Calculated properties

NH2/NH-terminated amorphous Si3N4 (4.3 NH2/nm², 4.3 NH/nm²), reaction N-H* + Mo(cht)(CO)3 → N-Mo(CO)3(cht·H)* (Mo(cht)(CO)3 = tricarbonyl(cycloheptatriene)molybdenum), slab cell with a surface area of 1.16 nm² by r2SCAN+rVV10 (remark: one patch of a glass that a learned potential made; the slab has a lower form) -> Bader charge of the reacting N atom at the transition state -1.71 e, Bader charge of the reacting H atom at the transition state 0.28 e, Bader charge of the reacting Mo atom at the transition state 1.56 e, Bader charge of the reacting C atom at the transition state -0.23 e
GaN(0001) 2×2 (N adatoms, H-covered), reaction Al(CH3)3(g) + H* → Al(CH3)2* + CH4(g) (exchange with a surface group; the molecule's C atom bonds to the surface group's H atom, and the rest of the molecule stays on the surface) at a surface N adatom, lateral cell area of 1.05 nm² by r2SCAN+rVV10 -> Bader charge of the reacting N atom at the transition state -1.71 e, Bader charge of the reacting H atom at the transition state 0.33 e, Bader charge of the reacting Al atom at the transition state 2.41 e, Bader charge of the reacting C atom at the transition state -0.58 e
AlN(0001) with 75% of the top-layer Al atoms terminated by NH2 and 25% by NH3, etch step *Al + *NH2 + HI(g) → *Al-I + NH3(g) (HI turning NH2 into NH3), 1.00 nm² slab model by r2SCAN+rVV10 (remark: the polar slab has an unscreened field; the saddle covers only a later part of the step; the saddle may be that of another motion; charges from the smooth valence density) -> Bader charge of the reacting N atom at the transition state -1.54 e, Bader charge of the reacting I atom at the transition state -0.72 e, Bader charge of the reacting H atom at the transition state 0.47 e
clean (110) surface of molybdenum, reaction Mo(NMe2)4 → Mo(NMe2)3* + NMe2* (Mo(NMe2)4 = tetrakis(dimethylamido)molybdenum) at a full inhibitor layer of acetic acid (bound by AcOH → C2H3O* + O* + ½ H2; 3.9 per nm²), less one molecule per cell,, slab cell with a surface area of 1.54 nm² by r2SCAN+rVV10 -> Bader charge of the reacting N atom at the transition state -1.17 e
amorphous Al2O3 with 7.2 OH per 100 Å² of surface, reaction [C6H5N]H* + Ru(EtCp)2 → [C6H5N]Ru(EtCp)* + EtCpH (Ru(EtCp)2 = bis(ethylcyclopentadienyl)ruthenium) at a full inhibitor layer of aniline (bound by aniline + OH* → C6H6N* + H2O; 4.5 per nm²), less one molecule per cell,, slab cell with a surface area of 1.11 nm² by r2SCAN+rVV10 (remark: one patch of a glass that a learned potential made; the slab has a lower form) -> Bader charge of the reacting N atom at the transition state -1.48 e, Bader charge of the reacting H atom at the transition state 0.30 e, Bader charge of the reacting Ru atom at the transition state 0.78 e, Bader charge of the reacting C atom at the transition state -0.15 e
dried a-SiO2 with strained, exposed Si sites and 1.4 free OH/nm², reaction [C6H6N]* + Ru(tmm)(CO)3 → [C6H6N]Ru(tmm)(CO)2* + CO (Ru(tmm)(CO)3 = tricarbonyl(trimethylenemethane)ruthenium) at a full inhibitor layer of aniline (bound by aniline → C6H6N* + H*; 1.4 per nm²), slab cell with a surface area of 1.45 nm² by r2SCAN+rVV10 (remark: an unconfirmed saddle; one patch of a glass that a learned potential made; the slab has a lower form) -> Bader charge of the reacting N atom at the transition state -1.60 e, Bader charge of the reacting Ru atom at the transition state 0.84 e, Bader charge of the reacting C atom at the transition state 1.13 e
amorphous HfO2 with 6.7 OH per 100 Å² of surface, reaction [C4H10N]* + HfCl4 → Cl* + [C4H10N]HfCl3 at a full inhibitor layer of butylamine (bound by BuNH2 + OH* → C4H10N* + H2O; 4.2 per nm²), slab cell with a surface area of 1.19 nm² by r2SCAN+rVV10 (remark: one patch of a glass that a learned potential made) -> Bader charge of the reacting N atom at the transition state -1.32 e, Bader charge of the reacting Cl atom at the transition state -0.68 e
TiN(111), with a full layer of NH in the places of the next N, reaction N-H* + MoO2Cl2 → N-MoOCl2(OH)*, 0.93 nm² cell by r2SCAN+rVV10 -> Bader charge of the reacting N atom at the transition state -1.49 e, Bader charge of the reacting H atom at the transition state 0.61 e, Bader charge of the reacting Mo atom at the transition state 2.22 e, Bader charge of the reacting O atom at the transition state -1.12 e